Within DFT (PBEsol), orthorhombic NbRh5 [No. 65] is found to have an E_form of -0.35 eV per atom. Within r2SCAN meta-GGA, CaLaAg2Pb2 [P-3m1] is found to have an E_form of -0.53 eV per atom. rhombohedral Sr4AgAu2Bi [No. 166] was studied in DFT (PBEsol), where its E_form equals -0.63 eV per atom. tetragonal Mn3Al [No. 123] was studied in RPA@r²SCAN, where its E_form equals -0.10 eV per atom. Within MACE-MPA-0 (machine-learned potential), tetragonal ordered SnCdS1.5Te0.5 [No. 99] is found to have an E_form of -0.36 eV per atom. Within mBEEF, tetragonal ordered RuCo4In2.5Ga0.5 [No. 139] (remark: doubtful: it includes the strain energy of another functional's geometry) is found to have an E_form of 0.05 eV per atom. Within DFT-LDA, tetragonal V2WAl [No. 131] is found to have an E_form of -0.13 eV per atom. Within SevenNet-l3i5 (machine-learned potential), cubic ScNi4Co [No. 216] is found to have an E_form of -0.26 eV per atom.